First-principles data

chalcopyrite MgGeP₂ was studied in r²SCAN+rVV10, where its calculated band gap equals 1.65 eV. Experimentally, MgGeP2 (sphalerite, F-43m) has a band gap of 2.0 eV.

orthorhombic GaMg₂PN₄ [#31] was studied in derived from the RPA on the volume (on r²SCAN's orbitals), where its density calculated in the random-phase approximation equals 3.877 g/cm^3.

Within LDA, hexagonal BiAlMg₁₄ [#187] is found to have a mean atomic volume of 21.6 Å³ per atom.

Within r²SCAN+rVV10, Ge8Te7Se [R3m] is found to have a theoretical density of 6.02 g/cm^3, an energy above the convex hull of competing phases of 37 meV atom⁻¹ and an energy of cohesion of 3.35 eV atom⁻¹.

Within HSE06, tetragonal Ga₂SiTe [#122] is found to have a magnetization M of 0.00 Bohr magnetons per atom.

Within r2SCAN, the tetragonal Cu₂Sc(2 1 1) surface [#139] is found to have a surface formation energy of 1.74 J m-2.

Within r²SCAN+rVV10, tetragonal BiLaOS₂ [#129] is found to have a formation energy per atom of -1.98 eV atom⁻¹.

tetragonal ZrPbO₄ [#88] was studied in PBEsol, where its calculated band gap equals 1.55 eV.

Within r2SCAN, orthorhombic Cu₃Sr₂O₅ [#65] is found to have a theoretical density of 5.62 g/cm^3, an energy above the convex hull of competing phases of 8 meV atom⁻¹ and an energy of cohesion of 4.63 eV atom⁻¹.

Within HSE06, orthorhombic BaBF₅ [#31] is found to have a calculated band gap of 10.01 eV.

orthorhombic CrFeTeO₆ [#65] was studied in HSE06, where its calculated band gap equals 3.01 eV.

cubic MgSrBaTeO₆ [#216] was studied in r2SCAN, where its mean atomic volume equals 13.0 Å³ per atom.